First-principles data

formula & space group & method & volume [Å³ per atom] \\
\hline
CrB-type HfAl & Cmcm & r2SCAN & 18.8 \\
Tl$_{3}$IBrF & P2$_{1}$/m & r²SCAN+rVV10 & 31.0 \\
Fe$_{4}$Ti$_{2}$O$_{9}$ & P$\bar{1}$ & r²SCAN+U & 10.4 \\
CaLaAl$_{2}$Si$_{2}$ & P$\bar{3}$m1 & r2SCAN & 22.8 \\
InVF6 & P-31c & r²SCAN+U & 13.1 \\
Ba$_{2}$BiSnS$_{5}$ & Cmc2$_{1}$ & r²SCAN+rVV10 & 27.6 \\
La3YNi2 & C2/m & r2SCAN & 27.8 \\
SrCuScTe$_{2}$S & Cmcm & r2SCAN & 24.9 \\
C$_{17}$H$_{19}$NO$_{3}$ & P2$_{1}$ & r²SCAN+rVV10 & 8.7 \\
Li$_{5}$SbS$_{4}$ & Immm & r2SCAN & 18.6 \\
Ba$_{3}$Sr & P4/mmm & r2SCAN & 65.0 \\
AgSbF$_{4}$ & I4$_{1}$md & r2SCAN & 18.5 \\